Pb2(BO3)I (No. 150) by HSE06+D3 => theoretical VBM–CBM gap 3.9 eV
Ca3Mg2Sb2Te2 (No. 15) by HSE06 => theoretical VBM–CBM gap 1.7 eV
CaLaS2F (No. 129) by HSE06 => theoretical VBM–CBM gap 2.2 eV
Ra5Sc4O11 (No. 9) by HSE06 => theoretical VBM–CBM gap 3.2 eV
mercuric tungstate (No. 15) by HSE06 => theoretical VBM–CBM gap 3.7 eV
CsNaO (No. 129) by HSE06+D3 => theoretical VBM–CBM gap 3.9 eV
NaLuO2 (No. 166) by r2SCAN => theoretical VBM–CBM gap 4.5 eV
γ-trizinc diphosphate (No. 14) by HSE06 => theoretical VBM–CBM gap 5.7 eV
Pb(HF2)F (No. 11) by HSE06 => theoretical VBM–CBM gap 5.8 eV
Rb2B2As2O7 (No. 166) by DD-r²SCANH with spin-orbit coupling => theoretical VBM–CBM gap 7.1 eV
Li2SrCaH6 (No. 225) by HSE06 => theoretical VBM–CBM gap 2.5 eV
LaRh6ZnGe3 (No. 187) by PBE => theoretical VBM–CBM gap 0.0 eV
TlZnBr3 (P212121) by r²SCAN+rVV10 => theoretical VBM–CBM gap 4.1 eV
1T-platinum(IV) selenide (No. 164) by HSE06 => theoretical VBM–CBM gap 0.2 eV [expt.: PtSe2 (1T, P-3m1): band gap = 0.62 eV (film, bilayer, scanning tunneling spectroscopy)]
CsKWO4 (No. 12) by HSE06 => theoretical VBM–CBM gap 6.2 eV
Mg2GeSe4 (No. 82) by HSE06 => theoretical VBM–CBM gap 2.6 eV [expt.: Mg2GeSe4 (orthorhombic, Pnma): band gap = 2.02 eV (single crystal)]
NbOs (Pm-3m) by PBE => theoretical VBM–CBM gap 0.0 eV [expt.: NbOs (phase not stated): band gap = 0 eV (a metal, no gap)]
BeGa2I4 (P21) by HSE06 => theoretical VBM–CBM gap 3.0 eV
ThTeCl2 (No. 11) by HSE06 => theoretical VBM–CBM gap 2.4 eV
Na3Li(CO3)2 (No. 12) by HSE06 => theoretical VBM–CBM gap 6.3 eV
K2PtH4 (No. 136) by HSE06 => theoretical VBM–CBM gap 4.4 eV
gamma-silver sulfoiodide by HSE06 => theoretical VBM–CBM gap 1.5 eV [expt.: Ag3SI (β, Pm-3m): optical gap = 1.11 eV (298 K, annealed, photoacoustic spectroscopy)]
Sb2Se3 (P21/c) by HSE06 => theoretical VBM–CBM gap 1.5 eV [expt.: Sb2Se3 (orthorhombic, Pnma): band gap = 1.2 eV (0 K, approximate)]
VAl2B4 (R-3m) by r2SCAN => theoretical VBM–CBM gap 0.0 eV